First-principles data

1T-HfSe2 [P-3m1], under +4.5% shear between [11-20] and [0001] | optB88-vdW | strain-induced change in total energy 1.687 meV per atom | σ_shear 0.472 GPa